First-principles data

Crystal & Symmetry & System & Functional & Remark & Substitution energy [eV] \\
\hline
ordered Ge0.125Si0.875 & R3m & indium on the silicon site (site 12 of 14), sublattice concentration 1/42 & PBEsol & doubtful & 1.15 \\
HfTi3Ge2Si6 & C2 & antimony on the germanium site (10-fold site), sublattice concentration 1/6 & r²SCAN+SOC & doubtful: it includes the strain energy of another functional's geometry & 0.73 \\
CuSbF6 & P-31c & zinc on the copper site, sublattice concentration 1/6 & LDA & doubtful: it includes the strain energy of another functional's geometry & -2.66 \\
gallium telluride (Ga7Te10) & R32 & lithium on the gallium site (site 2 of 3), sublattice concentration 1/14 & LDA & doubtful: it includes the strain energy of another functional's geometry & -0.82 \\
yttrium vanadium oxide (YVO4) & I41/amd & selenium on the vanadium site, sublattice concentration 1/6 & r2SCAN & - & 8.44 \\
yttrium indium nitride (Y2InN) & R-3m & phosphorus on the nitrogen site, sublattice concentration 1/7 & PBEsol & - & 1.03 \\
indium gallium aluminum telluride (In2GaAlTe4) & I-42m & lead on the indium site, sublattice concentration 1/8 & PBEsol & doubtful: the cell's symmetry or starting geometry may have kept it from a lower structure & 0.18 \\
Al2PBi & I-42d & germanium on the phosphorus site, sublattice concentration 1/8 & MS0 & doubtful: it includes the strain energy of another functional's geometry & 1.95 \\
barium platinum germanide (BaPt4Ge12) & Im-3 & zinc on the platinum site, sublattice concentration 1/8 & PBEsol & doubtful & 1.67 \\
In4Ga2P5As & Cm & germanium on the phosphorus site (site 2 of 5), sublattice concentration 1/15 & r2SCAN & - & 1.74 \\
tantalum niobium molybdenum phosphide (TaNbMo4P6) & P-6m2 & arsenic on the phosphorus site (next to 3 Mo and 3 Ta), sublattice concentration 1/18 & r2SCAN & - & 0.88 \\
Sc4Rh2AuCu & R-3m & Ni substituting for Cu, 1 in 4 & r²SCAN+rVV10 & - & -0.31 \\
hafnium germanide (Hf5Ge3) & P63/mcm & vanadium on the germanium site, sublattice concentration 1/12 & HSE06 & doubtful & 2.57 \\
SiN2 & Pa-3 & platinum on the silicon site, sublattice concentration 1/8 & PBEsol & - & 4.18 \\
Cd3Zn5S5Se3 & Cm & P substituting for Se (next to 2 Cd and 2 Zn), 1 in 6 & LDA & doubtful: it includes the strain energy of another functional's geometry & 1.81 \\
tantalum molybdenum nitride (TaMoN) & P4/nmm & cadmium on the tantalum site, sublattice concentration 1/8 & PBEsol & - & 3.78 \\
MgLa2Ir4Si3 & C222 & Ni substituting for Ir (site 2 of 3), 1 in 12 & HSE06 & doubtful: it includes the strain energy of another functional's geometry & 1.46 \\
ilmenite CdSnO3 & R-3 & S substituting for O, 1 in 24 & LDA & doubtful: it includes the strain energy of another functional's geometry & 3.06 \\
indium antimonide (InSb) & P3m1 & gold on the indium site, sublattice concentration 1/18 & r2SCAN & doubtful & 1.18 \\
wurtzite InP & - & germanium on the phosphorus site, sublattice concentration 1/18 & AM05 & doubtful: it includes the strain energy of another functional's geometry & 1.47 \\
scandium indium aluminum nitride (Sc3In3AlN7) & R3m & titanium on the scandium site (site 1 of 3), sublattice concentration 1/9 & vdW-DF3-opt2 & doubtful: it includes the strain energy of another functional's geometry & 0.86 \\
intermetallic V5Al & C2/m & titanium on the vanadium site (site 2 of 3), sublattice concentration 1/20 & r²SCAN+SOC & doubtful: it includes the strain energy of another functional's geometry & 0.11 \\
cubic CsMnCl3 & - & bismuth on the manganese site, sublattice concentration 1/8 & PBEsol & doubtful & 1.88 \\
L12 TiPt3 & Pm-3m & Cu substituting for Ti, 1 in 8 & optB88-vdW & doubtful: it includes the strain energy of another functional's geometry & 1.98 \\